Computed values

hafnium tantalum carbide (Hf4TaC5) [R-3m]
functional: r2SCAN meta-GGA
reflectance (450 nm): 37 %
reflectance (550 nm): 41 %
reflectance (633 nm): 42 %
reflectance (650 nm): 42 %